DFT results

Al_Ti in C49-TiSi2(021) (Si termination, site depth 4.5 Å), axes a < c < b by r²SCAN+rVV10 on rescaled rev-vdW-DF2 geometries (remark: the same calculation in rev-vdW-DF2 missed its lab check on pure metals; the real surface would probably be partly covered by its own adatoms; metastable, as a structure with a displaced host atom lies lower) => Al-for-Ti substitution energy vs. solid aluminum and titanium 3.66 eV
wurtzite GaN doped with Mg on 6.25% of cation sites and charge-compensated by vacancies on 2.08% of the N sites, unstressed single-domain crystal, disorder represented by a single Ga45Mg3N47 quasirandom cell by PBEsol (remark: not checked against measurements) => piezoelectric constant e33 0.82 C m⁻², piezoelectric constant e31 -0.47 C m⁻², piezoelectric constant e15 -0.31 C m⁻², clamped-film piezoelectric coefficient e31,f -0.68 C m⁻²
α-cristobalite SiO2(101) surface with 4.9 single silanol groups per nm², band of the O-H stretch of OH bonded to Si (one mode per cell) at the reacting site after the step O-H* + Mo(NtBu)2(NMe2)2 → O-Mo(NtBu)2(NMe2)* + HNMe2, computational cell 1.6 nm² in area by r²SCAN+rVV10 (remark: such values missed their lab check in r2SCAN+rVV10; the product may have lower forms) => band position (harmonic approximation) 3776 cm⁻¹, anharmonic vibrational frequency in the Morse approximation 3586 cm⁻¹, harmonic frequency of the deuterated isotopologue (D replacing H) 2750 cm⁻¹
pair of bare W(110) and, as its reference, amorphous SiO2 with 4.1 OH/nm², initial uptake of trichloro(cyclopentadienyl)hafnium after the inhibitor bis(dimethylamino)dimethylsilane (100 Pa; a full layer wherever it stays), gas-phase precursor at a pressure of 10 Pa by transition-state theory on optB88-vdW//r²SCAN+rVV10 (no better than guessing on published processes) (remark: r2SCAN+rVV10 missed its lab check on sticking probabilities; first steps on ideal surfaces, not a film's selectivity; one patch of a glass that a learned potential made; the slab has a lower form; this approach missed its lab check on selectivity; uptake on SiO2 may be too high; uptake on W(110) may be too high) => log10 of the ratio of the uptake rate on W(110) to that on SiO2 at 250 °C -6.2, log10 of the ratio of the uptake rate on W(110) to that on SiO2 at 350 °C -5.1
HfZrO4 [Pc], complex formed by a C atom occupying an O lattice site and an O-site vacancy, polar orthorhombic phase, Hf and Zr in alternate (001) planes, charge +3, spin 1/2, on the O site with 1 Hf and 2 Zr at a mean 2.11 Å and the O site with 2 Hf and 1 Zr at a mean 2.11 Å, about C1 symmetry, nucleus: Hf with 5 O at 2.05 to 2.11 Å and 1 C at 2.19 Å, 2.19 Å from the atom with the most spin by PBEsol on HSE06 geometries (remark: the isotropic part lacks core polarization) => ¹⁷⁷Hf Fermi contact hyperfine interaction 110 MHz, axial part (A∥ − A_iso)/2 of the ¹⁷⁷Hf hyperfine tensor 14.3 MHz
hydroxylated monoclinic HfO2(-111), with 2.3 terminal OH and 2.3 bridging OH per nm², Se atom (in HSe; bonded to H, and to Hf of the surface; accepting an H bond from O) of reacted H2Se (split into HSe (on Hf) and H (on O)), coverage 0.76 per nm² by HSE06 ΔSCF on r²SCAN+rVV10 geometries (remark: not checked against measurements; other products may be lower) => Se 3d5/2 binding energy shift relative to Se bonded to 2 H in gas-phase H2Se -3.45 eV
CF2C(O)CC(CF3)O* dissociation into CF3C(O)CCO* and CF2* on Ir(211) by rev-vdW-DF2 (remark: this method missed its lab check) => Ea from the adsorbed reactant 0.63 eV
diamond cubic Si, complex formed by a C interstitial and an O interstitial, charge +1, Cs symmetry, atom: the defect's O, with 3 Si as neighbours by r²SCAN => Einstein frequency along the stiffest axis (all other atoms fixed) 691 cm⁻¹, second-highest vibrational wavenumber from the single-atom partial Hessian (all other atoms frozen) 452 cm⁻¹, single-atom vibrational frequency in the softest direction with all other atoms frozen 273 cm⁻¹